DFT results

compound & space group & theory & volume [Å³/atom] \\
\hline
PbCdAg2Se2Te2 & Fmm2, no. 42 & DFT-PBEsol & 31 \\